## quartz (O2Si) (space group P3221), +2% biaxial strain in the (0001) plane, other dimensions held
Vashishta (force field) results
elastic strain energy: 2.652 meV atom⁻¹
direction-averaged in-plane stress σip (positive for tension): 1.628 GPa

## Al2NP (space group P3m1), +1% biaxial strain in the (0001) plane
GGA-PBEsol results
elastic strain energy: 2.070 meV atom⁻¹
direction-averaged in-plane stress σip (positive for tension): 2.221 GPa

## ordered Ga0.75Al0.25N (space group Pmc21), +1.5% uniaxial strain along [100]
GGA-PBE results
elastic strain energy: 2.215 meV atom⁻¹
uniaxial stress (tension positive): 4.180 GPa

## MgO6Sn2Zn (space group R3), -2.4% biaxial strain in the (0001) plane
rigid-ion Morse (force field) results
elastic strain energy: 14.67 meV atom⁻¹
direction-averaged in-plane stress σip (positive for tension): -8.880 GPa

## ordered In0.2Ga0.8As (space group I-4m2), -3% biaxial strain in the (110) plane
GFN1-xTB (tight binding) results
elastic strain energy: 12.06 meV atom⁻¹
direction-averaged in-plane stress σip (positive for tension): -2.780 GPa

## NiAs-type STi, +1.5% biaxial strain in the (0001) plane
PET-OMAD-S (machine-learned potential) results
elastic strain energy: 3.809 meV atom⁻¹
direction-averaged in-plane stress σip (positive for tension): 2.719 GPa

## Al4Cu3Pt (space group P4/mmm), +1.5% biaxial strain in the (001) plane
PET-MAD-S 1.6 (machine-learned potential) results
elastic strain energy: 1.991 meV atom⁻¹
direction-averaged in-plane stress σip (positive for tension): 1.648 GPa

## ordered W0.75Mo0.25O3 (space group Pmm2), +3% uniaxial strain along [010]
GGA-PBEsol results
remark: doubtful
elastic strain energy: 8.397 meV atom⁻¹

## Al2GaInN4 (space group Pm), +2.25% biaxial strain in the (010) plane, other dimensions held
SevenNet-0 (machine-learned potential) results
elastic strain energy: 15.58 meV atom⁻¹
direction-averaged in-plane stress σip (positive for tension): 8.643 GPa

## AlCu2InTe4 (space group I-4), +1.2% uniaxial strain along [110]
PET-OMAD-S (machine-learned potential) results
elastic strain energy: 0.693 meV atom⁻¹
uniaxial stress (tension positive): 0.676 GPa

## Zr2TiNbC2Si2 (space group Pmm2), +1.6% biaxial strain in the (010) plane
MACE-MPA-0 (machine-learned potential) results
elastic strain energy: 5.142 meV atom⁻¹
direction-averaged in-plane stress σip (positive for tension): 3.293 GPa

## ordered Mg0.5Zn0.5O (space group P-4m2), +2% biaxial strain in the (001) plane, other dimensions held
LDA results
elastic strain energy: 8.114 meV atom⁻¹
direction-averaged in-plane stress σip (positive for tension): 5.743 GPa

## ordered Cd0.5Zn0.5S (space group P-4m2), -4.5% uniaxial strain along [100]
PBE+D3 results
elastic strain energy: 10.67 meV atom⁻¹
uniaxial stress (tension positive): -3.398 GPa

## Hf4N7Ti3 (space group C2/m), -1% uniaxial strain along [010]
PET-OMAD-S (machine-learned potential) results
elastic strain energy: 1.196 meV atom⁻¹
uniaxial stress (tension positive): -3.637 GPa

## cubic CdS (space group F-43m), +3% biaxial strain in the (001) plane
CHGNet 0.3.0 (machine-learned potential) results
elastic strain energy: 4.156 meV atom⁻¹
direction-averaged in-plane stress σip (positive for tension): 0.883 GPa

## rhombohedral LiNbO3 (space group R3c), -1% uniaxial strain along [11-20]
r²SCAN results
elastic strain energy: 0.583 meV atom⁻¹
uniaxial stress (tension positive): -1.779 GPa

## ordered Al0.625Ga0.375N (space group P-4), -3.6% biaxial strain in the (100) plane
PET-OMat-S (machine-learned potential) results
elastic strain energy: 27.11 meV atom⁻¹
direction-averaged in-plane stress σip (positive for tension): -11.40 GPa

## beta-LiPb, -1.2% uniaxial strain along [110]
PET-MAD-S 1.6 (machine-learned potential) results
elastic strain energy: 0.296 meV atom⁻¹
uniaxial stress (tension positive): -0.356 GPa

## ordered In0.5Ga0.5Sb (space group P3m1), +1% biaxial strain in the (0001) plane
GGA-PBEsol results
elastic strain energy: 1.483 meV atom⁻¹
direction-averaged in-plane stress σip (positive for tension): 0.962 GPa

## Ge2O8SiSn (space group P-1), +2% biaxial strain in the (001) plane, other dimensions held
GGA-PBEsol results
elastic strain energy: 11.68 meV atom⁻¹
direction-averaged in-plane stress σip (positive for tension): 9.166 GPa

## GeNNaO (space group Pca21), +1.5% shear strain between [001] and [010]
GGA-PBE results
elastic strain energy: 0.387 meV atom⁻¹
shear stress component: 0.604 GPa

## Cs2Cu2Se4Ti (space group P42/mcm), -3% biaxial strain in the (001) plane, other dimensions held
PET-MAD-S 1.6 (machine-learned potential) results
elastic strain energy: 12.76 meV atom⁻¹
direction-averaged in-plane stress σip (positive for tension): -2.668 GPa

## CrMo3S4Se4 (space group P3m1), +0.8% uniaxial strain along [11-20]
GFN1-xTB (tight binding) results
remark: doubtful: it relaxed to a cell whose proportions differ from the given one's by over 8%
elastic strain energy: 0.387 meV atom⁻¹
uniaxial stress (tension positive): 0.876 GPa

## AlGa3InN5 (space group Cm), +3% uniaxial strain along [100], other dimensions held
SevenNet-l3i5+D3(BJ) (machine-learned potential) results
elastic strain energy: 10.80 meV atom⁻¹
uniaxial stress (tension positive): 9.432 GPa

## Al5Mo3Ru3 (space group Cm), +1.2% biaxial strain in the (001) plane
PET-OMat-S (machine-learned potential) results
elastic strain energy: 2.558 meV atom⁻¹
direction-averaged in-plane stress σip (positive for tension): 2.297 GPa

## SnSiC2 (space group P63mc), +4.5% shear strain between [1-100] and [0001]
PET-OMat-S (machine-learned potential) results
elastic strain energy: 7.622 meV atom⁻¹
shear stress component: 4.098 GPa

## NbSSe (space group P-6m2), -1.5% biaxial strain in the (0001) plane
PBE+D3(BJ) results
elastic strain energy: 6.191 meV atom⁻¹
direction-averaged in-plane stress σip (positive for tension): -3.224 GPa

## La3FeAl2O9 (space group Cmmm), +3% biaxial strain in the (001) plane
GGA-PBEsol results
remark: doubtful
elastic strain energy: 21.05 meV atom⁻¹

## ordered ZnSe0.5Te0.5 (space group P3m1), +4.5% shear strain between [11-20] and [1-100]
Stillinger-Weber (force field) results
elastic strain energy: 5.584 meV atom⁻¹
shear stress component: 1.522 GPa

## CoLa2O4 (space group I4/mmm), -2.4% biaxial strain in the (001) plane
SevenNet-l3i5 (machine-learned potential) results
elastic strain energy: 7.791 meV atom⁻¹
direction-averaged in-plane stress σip (positive for tension): -3.451 GPa

## SnGe7Si2 (space group R3m), +1% biaxial strain in the (0001) plane
GGA-PBE results
elastic strain energy: 1.833 meV atom⁻¹
direction-averaged in-plane stress σip (positive for tension): 1.355 GPa

## ordered Sn0.5Ge0.5O2 (space group Cmmm), +0.5% biaxial strain in the (001) plane
rigid-ion Morse (force field) results
elastic strain energy: 0.780 meV atom⁻¹
direction-averaged in-plane stress σip (positive for tension): 2.331 GPa